Simulation summary

trigonal KNiRhCl6 (#163) was studied in N12-SX (remark: doubtful: it includes the strain energy of another functional's geometry), where its ΔE vs. P312 order equals -0.158 meV atom⁻¹.
Within LDA, trigonal RbPtO6I (#162) (remark: doubtful: it includes the strain energy of another functional's geometry) is found to have a ΔE vs. P312 order of 141.7 meV atom⁻¹.
trigonal BaRuPtO6 (#163) was studied in TM (remark: doubtful: it includes the strain energy of another functional's geometry), where its ΔE vs. P312 order equals -0.003 meV atom⁻¹.
Within MS1, trigonal LaIrSbO6 (#162) (remark: doubtful: it includes the strain energy of another functional's geometry) is found to have a ΔE vs. P312 order of 30.16 meV atom⁻¹.
Within SevenNet-l3i5 (machine-learned potential), trigonal SnTaVS6 (#163) (remark: doubtful: it includes the strain energy of another functional's geometry) is found to have a ΔE vs. P312 order of 0.354 meV atom⁻¹.
Within revM06, trigonal LaPtSbO6 (#162) (remark: doubtful: it includes the strain energy of another functional's geometry) is found to have a ΔE vs. P312 order of 57.59 meV atom⁻¹.
BaMoAsO6 (P-31c) was studied in OFR2 (remark: doubtful: it includes the strain energy of another functional's geometry), where its ΔE vs. P312 order equals -0.499 meV atom⁻¹.
Within HSE06, trigonal SrRuFeO6 (#163) (remark: doubtful: it includes the strain energy of another functional's geometry) is found to have a ΔE vs. P312 order of -0.515 meV atom⁻¹.
trigonal BaPtTeS6 (#163) was studied in WC (remark: doubtful: it includes the strain energy of another functional's geometry), where its ΔE vs. P312 order equals 0.142 meV atom⁻¹.
Within WC, trigonal CsCaBiBr6 (#162) (remark: doubtful: it includes the strain energy of another functional's geometry) is found to have a ΔE vs. P312 order of 60.69 meV atom⁻¹.
Within HSE12, trigonal YZrSbO6 (#162) (remark: doubtful: it includes the strain energy of another functional's geometry) is found to have a ΔE vs. P312 order of 21.12 meV atom⁻¹.